First-principles data

r2SCAN predicts that the (100) surface of Tl2MnSnTe4 (I-42m) (4.2 Å film) (remark: not the ground state) has an electron affinity of 4.47 eV.